Simulation summary

La2ScAlO6 (P4/mmm, tetragonal) / rSCAN / mean electron effective mass 0.58 electron masses
NaLaSn2O6 (Fm-3m, cubic), pressurized to 5 GPa / r2SCAN / mean electron effective mass 0.26 electron masses
Ba2AlNbO6 (Fm-3m, cubic) / PBEsol (remark: doubtful) / mean electron effective mass 0.96 electron masses
Pb3ZrTi2O9 (P4mm, tetragonal) / PBE / mean electron effective mass 0.81 electron masses
TiSi5N8 (I-4) / GLLB-SC (remark: doubtful) / mean electron effective mass 3.50 electron masses
CsLiMoSe4 (F-43m, cubic) / PBEsol / mean electron effective mass 3.29 electron masses
Li2GaAlO4 (C2/m, monoclinic), +3% (010) biaxial strain / PBE / mean electron effective mass 0.44 electron masses
ZnSiN2 (R3m, rhombohedral), pressurized to 10 GPa / PBEsol (remark: doubtful) / mean electron effective mass 0.45 electron masses
W2MoO9 (Cmmm, orthorhombic), +2.4% (001) biaxial strain / PBE (remark: doubtful: the gap is so narrow that the bands may be inverted) / mean electron effective mass 0.24 electron masses
SnGe2Si3N8 (C2) / rSCAN / mean electron effective mass 0.32 electron masses
type-VIII clathrate Si, pressurized to 0.5 GPa / SCC-DFTB (tight binding) (remark: doubtful) / mean electron effective mass 0.65 electron masses [lab value: Si (phase not stated) at ambient pressure: electron mass = 0.19 m_e (light electrons (smaller of two masses))]
karrooite (MgTi2O5) (Cmcm, orthorhombic), +1% (100) biaxial strain / optB88-vdW (remark: doubtful) / mean electron effective mass 1.82 electron masses
WMo2S6 (P3m1, trigonal), -2% uniaxial strain parallel to [11-20] / PBEsol (remark: doubtful) / mean electron effective mass 0.57 electron masses
ScGaP2O8 (P-4, tetragonal), -1% (001) biaxial strain / r2SCAN / mean electron effective mass 0.67 electron masses
K6ZnSe4 (P6_3mc, hexagonal), pressurized to 0.5 GPa / r2SCAN / mean electron effective mass 0.33 electron masses
In5GaSe6, sheet, in-plane ε_xx = ε_yy = +0.75% / GLLB-SC / mean electron effective mass 0.20 electron masses